Formula; Case; Functional; Remark; Result
gaseous In(NMe2)3; name: tris(dimethylamido)indium; G0W0@ωB97X-D3(BJ)//ωB97X-D3(BJ); not checked against measurements; "electron binding energy of occupied level 8, numbered downward from the highest with degenerate levels taken together 15.1 eV; electron binding energy of occupied level 9, numbered downward from the highest with degenerate levels taken together 15.5 eV; electron binding energy of occupied level 10, numbered downward from the highest with degenerate levels taken together 16.3 eV; electron binding energy of occupied level 11, numbered downward from the highest with degenerate levels taken together 19.6 eV; electron binding energy of occupied level 12, numbered downward from the highest with degenerate levels taken together 22.5 eV; electron binding energy of occupied level 13, numbered downward from the highest with degenerate levels taken together 22.6 eV"
gaseous Al(CH2tBu)Cl2; name: dichloro(neopentyl)aluminium; G0W0@ωB97X-D3(BJ)//ωB97X-D3(BJ); not checked against measurements; "electron binding energy of occupied level 8, numbered downward from the highest with degenerate levels taken together 13.2 eV; electron binding energy of occupied level 9, numbered downward from the highest with degenerate levels taken together 13.5 eV; electron binding energy of occupied level 10, numbered downward from the highest with degenerate levels taken together 14.2 eV; electron binding energy of occupied level 11, numbered downward from the highest with degenerate levels taken together 14.5 eV; electron binding energy of occupied level 12, numbered downward from the highest with degenerate levels taken together 14.9 eV; electron binding energy of occupied level 13, numbered downward from the highest with degenerate levels taken together 15.7 eV"
gaseous Al(MeCp)Me2; name: dimethyl(methylcyclopentadienyl)aluminium; G0W0@ωB97X-D3(BJ)//ωB97X-D3(BJ); not checked against measurements; "electron binding energy of occupied level 8, numbered downward from the highest with degenerate levels taken together 13.4 eV; electron binding energy of occupied level 9, numbered downward from the highest with degenerate levels taken together 13.7 eV; electron binding energy of occupied level 10, numbered downward from the highest with degenerate levels taken together 14.1 eV; electron binding energy of occupied level 11, numbered downward from the highest with degenerate levels taken together 14.8 eV; electron binding energy of occupied level 12, numbered downward from the highest with degenerate levels taken together 15.1 eV; electron binding energy of occupied level 13, numbered downward from the highest with degenerate levels taken together 16.9 eV"
gaseous SiH(NHMe); name: hydrido(methylamido)silicon; G0W0@ωB97X-D3(BJ)//ωB97X-D3(BJ); not checked against measurements; "electron binding energy of occupied level 8, numbered downward from the highest with degenerate levels taken together 22.3 eV; electron binding energy of occupied level 9, numbered downward from the highest with degenerate levels taken together 27.7 eV"
gaseous SiCl(NH2); name: amidochlorosilicon; G0W0@ωB97X-D3(BJ)//ωB97X-D3(BJ); not checked against measurements; "electron binding energy of occupied level 8, numbered downward from the highest with degenerate levels taken together 24.8 eV; electron binding energy of occupied level 9, numbered downward from the highest with degenerate levels taken together 27.5 eV"
gaseous Sn(OMe)4; name: tetramethoxotin; G0W0@ωB97X-D3(BJ)//ωB97X-D3(BJ); not checked against measurements; "electron binding energy of occupied level 8, numbered downward from the highest with degenerate levels taken together 16.0 eV; electron binding energy of occupied level 9, numbered downward from the highest with degenerate levels taken together 16.0 eV; electron binding energy of occupied level 10, numbered downward from the highest with degenerate levels taken together 17.7 eV; electron binding energy of occupied level 11, numbered downward from the highest with degenerate levels taken together 22.2 eV; electron binding energy of occupied level 12, numbered downward from the highest with degenerate levels taken together 30.5 eV"
gaseous SiH3(SMe); name: (methanethiolato)silane; G0W0@ωB97X-D3(BJ)//ωB97X-D3(BJ); not checked against measurements; "electron binding energy of occupied level 8, numbered downward from the highest with degenerate levels taken together 20.9 eV; electron binding energy of occupied level 9, numbered downward from the highest with degenerate levels taken together 24.5 eV"
gaseous Mg(tBu)2; name: bis(tert-butyl)magnesium; G0W0@ωB97X-D3(BJ)//ωB97X-D3(BJ); not checked against measurements; "electron binding energy of occupied level 8, numbered downward from the highest with degenerate levels taken together 17.5 eV; electron binding energy of occupied level 9, numbered downward from the highest with degenerate levels taken together 21.9 eV; electron binding energy of occupied level 10, numbered downward from the highest with degenerate levels taken together 24.6 eV"